PBE0-D3(BJ) run on gas-phase reaction SbH3 + NH3 → SbH2(NH2) + H2 (remark: not checked against measurements) finished: ΔH_rxn at 298 K = 41.3 kJ/mol, reaction entropy at 298 K and 1 bar = -10 J/(mol K)
PBE0-D3(BJ)//ωB97X-D3(BJ) run on bimolecular gas-phase addition step N₂H₄ + MoO₂F₂ → MoO(NH₂NH)(OH)F₂ (remark: not checked against measurements) finished: Δ_rH(298 K) = -58.4 kJ/mol
ωB97M-V//PBE0-D3(BJ) run on gas-phase reaction MoO2HBr → MoO2 + HBr (remark: not checked against measurements) finished: ΔH_rxn at 298 K = 303.1 kJ/mol, Δ_rG (298 K, 1 bar) = 259 kJ/mol, Δ_rG (500 K, 1 bar) = 229 kJ/mol, Δ_rG (700 K, 1 bar) = 200 kJ/mol
PW6B95-D3(BJ)//ωB97X-D3(BJ) run on gas-phase abstraction Ru(chd)(CO)3 + CH3 → Ru(cyclo[CH2CHCHCHCHCH])(CO)3 + CH4, chd: 1,3-cyclohexadiene (remark: the same calculation in ωB97M-V missed its lab check on transition metals' reaction enthalpies) finished: Δ_rH(298 K) = -84.3 kJ/mol
ωB97M-V//PBE0-D3(BJ) run on gas-phase reaction cyclo[C(CH(CH3)2)CH2CH2CH(CH3)CH2CH] → cyclo[C(CH(CH3)2)CH2CH2CH(CH3)CHCH] + H (remark: not checked against measurements) finished: Δ_rH(298 K) = 349.3 kJ/mol
PW6B95-D3(BJ)//ωB97X-D3(BJ) run on gas-phase ligand exchange Ir(MeCp)(cod) + AlH3 → IrH(cod) + AlH2(MeCp), cod: 1,5-cyclooctadiene (remark: not checked against measurements) finished: Δ_rH(298 K) = 134.5 kJ/mol
r²SCAN-D4//PBE0-D3(BJ) run on gas-phase reaction SiCl3N(C(CH3)(NCH3))(CH3) → SiCl3NC(CH3)(NCH3) + CH3 (remark: not checked against measurements) finished: Δ_rH(298 K) = 319.4 kJ/mol
ωB97M-V//PBE0-D3(BJ) run on the gas-phase reaction Si(NMe2)3(NEtMe) → Si(NHMe)(NMe2)3 + C2H4 (remark: not checked against measurements) finished: ΔH_rxn at 298 K = 82.4 kJ/mol, Δ_rG (298 K, 1 bar) = 30 kJ/mol, Δ_rG (500 K, 1 bar) = -7 kJ/mol, Δ_rG (700 K, 1 bar) = -44 kJ/mol
r²SCAN-D4//ωB97X-D3(BJ) run on gas-phase ligand exchange Cu(dmap)2 + SiH2Cl2 → Cu(dmap)Cl + SiH2ClOCH(CH2N(CH3)2)(CH3), dmap: 1-dimethylamino-2-propoxide (remark: not checked against measurements) finished: Δ_rH(298 K) = -30.7 kJ/mol
rev-vdW-DF2//PBE0-D3(BJ) run on gas-phase reaction AlH(CH3)F → Al(CH3) + HF (remark: not checked against measurements) finished: Δ_rH(298 K) = 289.4 kJ/mol
RPBE//PBE0-D3(BJ) run on gas-phase reaction Ta(CH3)3Cl2 → Ta(CH3)2Cl2 + CH3 (remark: not checked against measurements) finished: Δ_rH(298 K) = 216.7 kJ/mol
r²SCAN-D4//ωB97X-D3(BJ) run on the gas-phase silylation WO2Cl2 + Si2H6 → WO2(SiH3)Cl + SiH3Cl (remark: not checked against measurements) finished: Δ_rH(298 K) = 38.9 kJ/mol
CCSD(T)//PBE0-D3(BJ) run on gas-phase reaction GeMe3(iPr) → GeHMe3 + propene (remark: not checked against measurements) finished: ΔH_rxn at 298 K = 104.3 kJ/mol
PW6B95-D3(BJ)//ωB97X-D3(BJ) run on TiCl₄ + CH₃OH → Ti(CH₃O)Cl₃ + HCl (gas-phase protonolysis) (remark: the same calculation in ωB97M-V missed its lab check on transition metals' reaction enthalpies) finished: Δ_rH(298 K) = -17.9 kJ/mol
CCSD(T)//PBE0-D3(BJ) run on gas-phase reaction SiMe2(OMe)2 + H2O → SiMe2(OH)(OMe) + MeOH (remark: not checked against measurements) finished: ΔH_rxn at 298 K = 5.8 kJ/mol
PBE0-D3(BJ) run on the gas-phase reaction BCl2(NHEt) → BHCl2 + HN=CHMe (remark: not checked against measurements) finished: ΔH_rxn at 298 K = 234.7 kJ/mol, reaction entropy at 298 K and 1 bar = 164 J/(mol K)
optB88-vdW//PBE0-D3(BJ) run on gas-phase reaction BHCl2 → BCl + HCl (remark: not checked against measurements) finished: Δ_rH(298 K) = 351.1 kJ/mol
ωB97M-V//PBE0-D3(BJ) run on the gas-phase reaction Al(CH3)2Cp → Al(CH3)Cp + CH3 (remark: not checked against measurements) finished: Δ_rH(298 K) = 333.5 kJ/mol
CCSD(T)//PBE0-D3(BJ) run on gas-phase reaction Al(N(CH3)2)2(iPr-amd) → AlH(N(CH3)2)(iPr-amd) + CH3NCH2, iPr-amd: N,N'-diisopropylacetamidinate (remark: not checked against measurements) finished: Δ_rH(298 K) = 163.4 kJ/mol
ωB97M-V//PBE0-D3(BJ) in PySCF run on gas-phase reaction Cu(acac)2 → Cu(acac)(CH3) + CH3C(O)CHCO, acac: acetylacetonate (remark: not checked against measurements) finished: Δ_rH(298 K) = 262.7 kJ/mol
ωB97M-V//PBE0-D3(BJ) run on the gas-phase reaction cyclo[C(CH2CH3)(SiI3)CHCHCHCH] → cyclo[CHCHCHCHCI(CH2CH3)] + SiI2 (remark: not checked against measurements) finished: Δ_rH(298 K) = 271.9 kJ/mol
CCSD(T)//ωB97X-D3(BJ) run on gas-phase reaction Si(CH3)3(OCH3) + Si(O)(OSiH3)3 → Si(CH2)(CH3)2(OCH3) + Si(OH)(OSiH3)3, second reactant: a molecular model of a non-bridging oxygen, which is an Si-O radical; surface modeled: silica (remark: not checked against measurements) finished: Δ_rH(298 K) = -93.6 kJ/mol
RPBE//PBE0-D3(BJ) run on gas-phase reaction Al(iPr-amd)(CH3)2 → Al(CH3CH(CH3)NC(CH3)NCHCH3)(CH3)2 + CH3, iPr-amd: N,N'-diisopropylacetamidinate (remark: not checked against measurements) finished: Δ_rH(298 K) = 260.3 kJ/mol
CCSD(T)//PBE0-D3(BJ) run on the gas-phase reaction Zn(OiPr)2 + H2S → Zn(OiPr)(SH) + iPrOH (remark: not checked against measurements) finished: ΔH_rxn at 298 K = -46.8 kJ/mol
r²SCAN-D4//PBE0-D3(BJ) run on the gas-phase reaction CHCOH → CHCO + H finished: Δ_rH(298 K) = 257.6 kJ/mol
ωB97M-V//PBE0-D3(BJ) run on gas-phase reaction Hf(CH3)2Cp2 → Hf(CH3)Cp2 + CH3 (remark: not checked against measurements) finished: Δ_rH(298 K) = 288.7 kJ/mol
ωB97M(2)//PBE0-D3(BJ) run on gas-phase reaction InMe2(tBu) → InHMe2 + Me2C=CH2 (remark: not checked against measurements) finished: ΔH_rxn at 298 K = 72.4 kJ/mol
CCSD(T)//PBE0-D3(BJ) run on gas-phase reaction AlH2(nPr) → AlH3 + propene (remark: not checked against measurements) finished: ΔH_rxn at 298 K = 106.0 kJ/mol
CCSD(T)//PBE0-D3(BJ) run on gas-phase reaction SiMeCl3 + H2O → SiCl3(OH) + CH4 finished: ΔH_rxn at 298 K = -91.2 kJ/mol
r²SCAN-D4//ωB97X-D3(BJ) run on gas-phase reaction CoCp(CO)2 + C6H5OH → Co(OC6H5)(CO)2 + CpH, second reactant: a molecular model of a phenolic hydroxyl; surface modeled: an oxidised carbon mask, or a resist (remark: not checked against measurements; a ground state's spin is unsure) finished: Δ_rH(298 K) = 159.7 kJ/mol
r²SCAN-D4//PBE0-D3(BJ) run on gas-phase reaction B(OMe)3 + NH3 → B(NH2)(OMe)2 + MeOH (remark: not checked against measurements) finished: ΔH_rxn at 298 K = 36.7 kJ/mol
PW6B95-D3(BJ)//ωB97X-D3(BJ) run on gas-phase reaction WCl5 + HOSiH2OSiH2OH → W(OSiH2OSiH2OH)Cl4 + HCl, second reactant: a molecular model of a pair of neighbouring silanols; surface modeled: silica (remark: not checked against measurements; the new group bends back onto the metal, which a surface may not allow; strong spin-orbit coupling is left out) finished: Δ_rH(298 K) = -84.2 kJ/mol